Computed values

When Ta2ZrGe6 in C222 is calculated with optB86b-vdW (remark: doubtful: it includes the strain energy of another functional's geometry), the mixing enthalpy with respect to P6222 ZrGe2 and P6222 TaGe2 is -14.59 meV/atom.
We ran rev-vdW-DF2 on PbFeO3 in R-3 and found that its cell volume per atom is 14.6 Å^3/atom.
We ran PBEsol on Mn replacing Sn (MnSn) in 4H-tin disulfide (1 in every 18 substituted) and found that its total spin moment ms of the cell is 3 μB and its maximum site-projected spin moment is 3.270 μB.
We ran r2SCAN on Sc5BiTe4 in Immm and found that its E_form is -1.21 eV atom⁻¹.
When CdZnCu4Ge2S2Se6 in Cm is calculated with LDA, the cell volume per atom is 21.1 Å^3/atom.
We ran HSEsol on ZnS2C2O6F6 in R-3 and found that its computed energy gap is 8.06 eV.
When the Co3Cr (0001) surface in P63/mmc (film 7.8 angstroms in thickness) is calculated with LDA (remark: doubtful), the density of electronic states g(E) within roughly 0.2 eV on either side of the Fermi level is 1.217 states/eV per atom, the near-EF spin polarization is -50.64 % and the maximum site-projected spin moment is 1.525 μB.
We ran r2SCAN+SOC on the GaInYLa (110) surface in P4mm (film 5.2 angstroms in thickness) and found that its work function φ is 3.05 eV.
We ran r2SCAN+rVV10 on In replacing Mg (InMg) in Au2YMg in P63/mmc (1 in every 8 substituted) and found that its substitution energy E_sub is 0.04 eV.
When the (100) surface of In5P4As in I-4 (14.0 Å film) is calculated with AM05, the conduction band minimum below the vacuum level is 3.33 eV.
We ran HISS on Pd8Te in I4/mmm and found that its density of electronic states g(E) within roughly 0.2 eV on either side of the Fermi level is 0.529 states/eV per atom.
When V2Ru in P-3m1 is calculated with PBEsol, the θD from the mean sound velocity is 528.9 K.
When Br replacing Cl (BrCl) in BaH2O7Cl2 in C2/c (1 in every 4 substituted) is calculated with MACE-MPA-0 (machine-learned potential), the substitution energy E_sub is 0.28 eV.
We ran HSE06 on a neutral Ga vacancy (site 6 of 7) in Ga7P2As2Sb3 in Cm (42-atom cell, from the pure elements) (remark: doubtful: it includes the strain energy of another functional's geometry) and found that its defect formation enthalpy ΔHf is 2.38 eV.
We ran r2SCAN on Sc5GeSe5 in C2/m and found that its cell volume per atom is 22.1 Å^3/atom.
We ran HSE03 on the FeRuZrSc (110) surface in F-43m (film 11.1 angstroms in thickness) and found that its computed energy gap is 0.00 eV.
We ran HSE06 on a sheet of SnFBr in P21/m (2 layers) and found that its computed energy gap is 4.29 eV.
When Ga replacing Ge (GaGe) (site 4 of 6) in Ge3Si in P21/m (1 in every 24 substituted) is calculated with r2SCAN, the substitution energy E_sub is 0.24 eV.
When the RbCsO (11-20) surface in R3m (film 4.1 angstroms in thickness) is calculated with HSE06, the conduction band minimum below the vacuum level is 1.00 eV.
We ran HSE06 on Al replacing Zn (AlZn) in ZnK2Ge2O6 in C2221 (1 in every 4 substituted) (remark: doubtful: it includes the strain energy of another functional's geometry) and found that its substitution energy E_sub is -1.79 eV.
We ran LDA on NiAlNO in P4/nmm (remark: doubtful: it includes the strain energy of another functional's geometry) and found that its E_form is -1.51 eV atom⁻¹.
When Cs3K2NaAs2 in C2/m is calculated with r2SCAN, the mass per unit volume is 2.871 g/cc, the average distance from each atom to its closest neighbor is 3.269 Å, the a is 11.34 Å, the b is 7.358 Å, the c is 9.817 Å and the lattice angle β of the conventional cell is 113.4 °.
When Si substituting for P (site 1 of 2) in Al4P2AsSb in I-4 (1 in 8) is calculated with mBJ (remark: doubtful), the total spin moment ms of the cell is 0.333 μB and the maximum site-projected spin moment is 0.059 μB.
We ran r2SCAN on a neutral O vacancy (VO) (6-fold site) in GaBa3O5 in I4/mcm (36-atom simulation cell, with respect to the elemental phases) and found that its defect formation enthalpy ΔHf is 0.25 eV.